First-principles data

clean (0001) facet of Ru, reaction Hf(NMe2)4 → C8H23HfN4* + H* (by C-H scission; Hf(NMe2)4 = tetrakis(dimethylamido)hafnium) at a full inhibitor layer of 1,3-dimethylimidazol-2-ylidene (bound by IMe → C5H7N2* + ½ H2; 3.8 per nm²), less one molecule per cell,, simulation cell cross-section 1.57 nm²; r2SCAN+rVV10; Bader partial charge on the reacting Ru atom in the transition-state structure: 0.04 e; Bader partial charge on the reacting C atom in the transition-state structure: 0.27 e; Bader partial charge on the reacting H atom in the transition-state structure: -0.06 e
disordered RuO₂/Ru(0001) with 3.8 OH nm⁻², a stand-in for ruthenium's native oxide, reaction WF6 → WF5* + F* (with further changes of bonds), simulation cell cross-section 1.57 nm²; r2SCAN+rVV10 (remark: one patch of a glass that a learned potential made); Bader partial charge on the reacting Ru atom in the transition-state structure: 1.40 e; Bader partial charge on the reacting W atom in the transition-state structure: 3.42 e; Bader partial charge on the reacting F atom in the transition-state structure: -0.66 e
clean (111) facet of Cu, reaction RuO4 → RuO3* + O* at a full inhibitor layer of 2,2,6,6-tetramethyl-3,5-heptanedione (enol) (bound by Hthd → C11H19O2* + ½ H2; 1.3 per nm²), less one molecule per cell,, simulation cell cross-section 1.48 nm²; r2SCAN+rVV10 (remark: the inhibitors move aside, over an unknown barrier); Bader partial charge on the reacting Ru atom in the transition-state structure: 1.45 e; Bader partial charge on the reacting O atom in the transition-state structure: -1.02 e
Mo(110)-(2×1)-O (0.5 ML, threefold hollow sites), reaction Ru(dmbd)(CO)3 → Ru(dmbd)(CO)2* + CO* (Ru(dmbd)(CO)3 = tricarbonyl(2,3-dimethylbutadiene)ruthenium), simulation cell cross-section 1.12 nm²; r2SCAN+rVV10; Bader partial charge on the reacting Ru atom in the transition-state structure: 0.59 e; Bader partial charge on the reacting C atom in the transition-state structure: 0.52 e